Simulation summary

formula & system & method & remark & ¹⁸¹Ta anisotropic hyperfine parameter b (A∥ = a + 2b) [MHz] \\
\hline
beta-Si$_{3}$N$_{4}$ & Ta interstitial defect (Ta$_\text{i}$), charge 0, spin 1/2, about S6 symmetry, nucleus: Ta with 6 N at 2.44 Å and 6 Si at 2.76 Å, part of the defect and with the most spin & r²SCAN on HSE06 geometries & transition-metal guests' couplings missed their lab check; the orbital term is left out, and may be large; the isotropic part lacks core polarization; in a test radical the isotropic part was over 25% off the all-electron value & -15.8 \\